Simulation summary

* low-density a-InGaZnO4 model with ρ = 5.24 g·cm⁻³, In atom (neighbours O at 2.06, 2.10, 2.13, 2.18 and 2.29 Å; H at 2.18 Å; nearest metal Zn at 3.16 Å; 2.18 Å from the defect) at interstitial H (charge 0; as H on metal; nearest metals Zn at 1.7 Å, In at 2.2 Å, Zn at 2.5 Å, Ga at 2.8 Å and In at 3.1 Å): LAK on r2SCAN geometries (remark: a learned potential made the glass; the structure isn't a minimum in HSE06; this form is never the stable one in HSE06) net s spin on the atom (in its PAW sphere) -0.004 electrons, net p spin on the atom (in its PAW sphere) -0.002 electrons, net d spin on the atom (in its PAW sphere) 0.008 electrons
* α-cristobalite SiO2(101) surface with 4.9 single silanol groups per nm², O atom (in Cl3HMoO; bonded to H and Mo; accepting an H bond from O, donating an H bond to O) of the adsorbed product of the step O-MoCl4* + H2O → O-MoCl3(OH)* + HCl (earlier: MoCl5 binds at O-H and loses Cl as HCl), coverage 0.61 × 10¹⁴ cm⁻²: r2SCAN ΔSCF on r2SCAN+rVV10 geometries (remark: its lab check passed, but had no case like this; the product may have lower forms) core-level O 1s binding energy (from the vacuum level of the adsorbate-free surface, calibrated to one measured line) 537.79 eV, core-level O 1s binding-energy shift (relative to the substrate's own line) -0.18 eV, initial-state part of the O 1s shift (relative to the substrate's own line) 0.88 eV, final-state (screening) part of the O 1s shift (relative to the substrate's own line) -1.06 eV
* product complex of the gas-phase reaction Si(CH3)2(N(CH3)2)2 + Si(O)(OSiH3)3 → Si(CH2)(CH3)(N(CH3)2)2 + Si(OH)(OSiH3)3, doublet; second reactant: a molecular model of a non-bridging oxygen, which is an Si-O radical; surface modeled: silica: r2SCAN-D4//ωB97X-D3(BJ) (remark: not checked against measurements) enthalpy at 298 K relative to the separated reactants -140.3 kJ/mol
* single-atom Mo adsorbate on the S face of unsupported Janus 2H MoSSe monolayer: rev-vdW-DF2 (remark: the same atoms are lower as another defect; not checked against measurements) formation energy when neutral (from bcc Mo) 4.86 eV
* gas-phase dissociative electron attachment e⁻ + Si(CH2tBu)F3 → Si(CH2tBu)F2 + F⁻: r2SCAN-D4//ωB97X-D3(BJ) (remark: not checked against measurements) thermochemical threshold energy at 0 K 3.58 eV
* gallium(III) nitride, gallium monovacancy complexed with nitrogen-site fluorine, charge +2, spin 3/2, about Cs symmetry, nucleus: N with 4 Ga at 1.94 to 1.96 Å, 2.98 Å from the atom with the most spin, mean of 2 alike: HSE (remark: a state with opposed spins is lower; the ground state is unsure) net p spin on the atom (in its PAW sphere) 0.032 electrons
* a-InGaZnO (In:Ga:Zn = 1:1:2), O atom (bonded to 2 Ga and 2 Zn at 1.87 to 2.07 Å), quenched, defect-free, sample ID 6: r²SCAN (remark: such values missed their lab check; a learned potential made the glass) quadrupole coupling C_Q of ¹⁷O -3.49 MHz, field-gradient asymmetry η 0.75
* a regular Si-O bond near the interface of amorphous SiO2 on amorphous InGaZnO4, 0.4 Å into the amorphous InGaZnO4 from interface 1, total charge 0, reaction: among the atoms of Si-O + a free H atom, a step that breaks In-O, In-O and Zn-O and forms In-O, Zn-O, Zn-O and O-H: r2SCAN + harmonic transition-state theory (remark: one path at one site in one model; a more direct path may be much lower; only H's modes are counted; no tunnelling; not checked against measurements) kinetic isotope effect on the forward rate, hydrogen over deuterium (at 125 °C) 1.4, kinetic isotope effect on the forward rate, hydrogen over deuterium (at 400 °C) 1.4